Formula & Space group & System & Theory & Remark & Result \\
\hline
TiCoGe & P-62m & -3.6% [11-20] uniaxial strain & r2SCAN & - & density of states within about 0.2 eV of the Fermi level 0.614 states/eV per atom; spin polarisation near the Fermi level 18.03 %; largest spin moment on one atom 0.654 μB; energy relative to the unstrained cell 11.64 meV/atom; uniaxial stress, positive in tension -7.672 GPa \\
AgSn3 & R-3m & - & OFR2 & - & density of states within about 0.2 eV of the Fermi level 0.509 states/eV per atom; mean Fermi velocity 10.30 10⁵ m/s \\
FeCo5 & P-62m & - & optB88-vdW & - & density of states within about 0.2 eV of the Fermi level 1.119 states/eV per atom; spin polarisation near the Fermi level -44.93 %; largest spin moment on one atom 2.337 μB \\
Pt5Li & P4/mmm & - & PBEsol+SOC & - & density of states within about 0.2 eV of the Fermi level 1.270 states/eV per atom \\
LaWO4 & Cmmm & - & r2SCAN & doubtful: a missing or small moment may come from starting with too little spin, or none & density of states within about 0.2 eV of the Fermi level 0.394 states/eV per atom \\
W2NiPt & Pmmm & in the unit cell of W2RuPt & r2SCAN & - & density of states within about 0.2 eV of the Fermi level 0.853 states/eV per atom; mean Fermi velocity 3.196 10⁵ m/s; Drude plasma energy (mean over directions) 4.747 eV; resistivity times mean free path, ρλ (mean over directions) 9.921 10⁻¹⁶ Ω m² \\
Zr2As & I4/mmm & pressurized to 16 GPa & PBEsol & - & density of states within about 0.2 eV of the Fermi level 0.528 states/eV per atom \\
VRu2Si & Fm-3m & - & LAK & not the ground state & density of states within about 0.2 eV of the Fermi level 0.552 states/eV per atom; mean Fermi velocity 2.098 10⁵ m/s; spin polarisation near the Fermi level 99.79 %; largest spin moment on one atom 1.069 μB \\
La2PtCu & Amm2 & - & HISS & - & density of states within about 0.2 eV of the Fermi level 0.721 states/eV per atom; mean Fermi velocity 4.331 10⁵ m/s \\
HfMoS4 & Pm & - & r2SCAN+D3(BJ) & - & density of states within about 0.2 eV of the Fermi level 0.529 states/eV per atom \\
La3AlC & Pm-3m & - & PBEsol & - & density of states within about 0.2 eV of the Fermi level 0.788 states/eV per atom; shear modulus (Hill average) 34.96 GPa; Young's modulus (Hill average) 87.73 GPa; elastic constant C11 108.8 GPa; elastic constant C12 34.98 GPa; elastic constant C44 33.73 GPa \\
Ag2Zn3 & R-3m & - & PBEsol & - & density of states within about 0.2 eV of the Fermi level 0.220 states/eV per atom \\
Y4NS3 & I4/mmm & - & HSE06 & - & density of states within about 0.2 eV of the Fermi level 0.308 states/eV per atom \\
NiAuBi3 & P2_1/m & shear strain of +2.25% between the [010] and [001] directions & mBEEF & - & density of states within about 0.2 eV of the Fermi level 0.435 states/eV per atom \\
BaLa2Hg3 & P4/mmm & - & LDA & - & density of states within about 0.2 eV of the Fermi level 1.038 states/eV per atom \\
Sc2NiZn & Fm-3m & - & HISS & - & density of states within about 0.2 eV of the Fermi level 0.477 states/eV per atom; mean Fermi velocity 6.991 10⁵ m/s \\
CsLiZnF6 & P312 & +3% shear strain between [11-20] and [1-100] & r2SCAN & - & density of states within about 0.2 eV of the Fermi level 1.111 states/eV per atom; energy relative to the unstrained cell 0.333 meV/atom; shear stress 0.236 GPa \\
SrCu2Ge & R-3m & on the lattice of SrCu2Sn & N12 & - & density of states within about 0.2 eV of the Fermi level 0.260 states/eV per atom; mean Fermi velocity 6.939 10⁵ m/s \\
ThCr2Si2-type BaRh2As2 & - & - & mBEEF & - & density of states within about 0.2 eV of the Fermi level 0.590 states/eV per atom \\
TaVTi4Ga2 & I4/mmm & +2% (001) biaxial strain, out-of-plane dimension fixed & v2-sregTM & - & density of states within about 0.2 eV of the Fermi level 1.180 states/eV per atom; spin polarisation near the Fermi level -17.34 %; largest spin moment on one atom 1.443 μB \\
PtZn3 & P63/mmc & - & r2SCAN+SOC & - & density of states within about 0.2 eV of the Fermi level 0.285 states/eV per atom \\
Ti4GaN2S & P-6m2 & in the unit cell of Ti4GaC2S & TM & - & density of states within about 0.2 eV of the Fermi level 0.525 states/eV per atom \\
Cu3SbS4 & P-43m & - & PBEsol & - & density of states within about 0.2 eV of the Fermi level 0.283 states/eV per atom \\
YMoGe & P4/nmm & - & WC & - & density of states within about 0.2 eV of the Fermi level 0.827 states/eV per atom; spin polarisation near the Fermi level -12.55 %; largest spin moment on one atom 0.041 μB \\
fcc copper & - & +2% [110] uniaxial strain & HSE06 & - & density of states within about 0.2 eV of the Fermi level 0.225 states/eV per atom; mean Fermi velocity 14.50 10⁵ m/s \\
Cu2IrAg & Pmmm & in the unit cell of Ru2IrAg & vdW-DF3-opt2 & - & density of states within about 0.2 eV of the Fermi level 0.889 states/eV per atom; mean Fermi velocity 3.507 10⁵ m/s \\
Mg4IrRhSn2 & P-6m2 & - & HSE06 & - & density of states within about 0.2 eV of the Fermi level 0.312 states/eV per atom \\
ZrVCu & Imma & - & optB88-vdW & - & density of states within about 0.2 eV of the Fermi level 1.554 states/eV per atom \\
Zr3Ni2Ga & P4/mmm & - & r2SCAN & - & density of states within about 0.2 eV of the Fermi level 0.806 states/eV per atom; Drude plasma energy (mean over directions) 3.877 eV; Drude plasma energy (in the basal plane) 4.156 eV; Drude plasma energy (along c) 3.247 eV; resistivity times mean free path, ρλ (mean over directions) 12.75 10⁻¹⁶ Ω m²; resistivity times mean free path, ρλ (in the basal plane) 10.66 10⁻¹⁶ Ω m² \\
Ga2AlNSb2 & P3m1 & - & LDA & - & density of states within about 0.2 eV of the Fermi level 0.220 states/eV per atom \\
SnSi3 & P-6m2 & +1% uniaxial strain along [0001] & r2SCAN & - & density of states within about 0.2 eV of the Fermi level 0.098 states/eV per atom; energy relative to the unstrained cell 1.203 meV/atom; uniaxial stress, positive in tension 1.674 GPa \\
SrMgCu2Zn2 & P-3m1 & - & optB88-vdW & - & density of states within about 0.2 eV of the Fermi level 0.447 states/eV per atom \\